Calculated properties

crystal	system	functional	remark	result
β-Si3N4(0001) with 6.0 NH2 and 6.0 NH per nm²	Ni atom (in C5H5Ni; bonded to 2 C, and to 3 N of the surface) of the adsorbed product of the step N-H* + NiCp2 → N-Ni(C5H5)* + CpH, coverage 0.67 per nm²	r2SCAN ΔSCF on r2SCAN+rVV10 geometries	its lab check passed, but had no case like this; its calibration, in a metal, may not carry over; the product may have lower forms; less sure, as electrons probably drifted into a level that the hole pulls down; functionals disagree widely; less sure for a transition metal in a compound	core-level Ni 2p3/2 binding energy (from the vacuum level of the adsorbate-free surface, calibrated to one measured line) 857.13 eV
clean NiSi(010) (Pnma setting, b the shortest axis)	surface Ni atom (bonded to 4 Si, and to I of the adsorbate; 0.1 Å above the adsorbate-free surface's top heavy atom; one of 2 alike) beside intact adsorbed SiI4, θ = 0.89 nm⁻²	PBEsol ΔSCF on r2SCAN+rVV10 geometries	its lab check passed, but had no case like this; the thin slab distorts; the surface is metastable, as it has a lower form; partly dissociated, with a bond stretched by over 18%; its calibration, in a metal, may not carry over; at best metastable, as a reacted form is lower	core-level Ni 2p3/2 binding energy (from the Fermi level, calibrated to one measured line) 852.95 eV